Simulation summary

With r2SCAN+U, we obtain for CuMnTe4O10 (P42/nbc) a calculated least direct gap of 1.46 eV.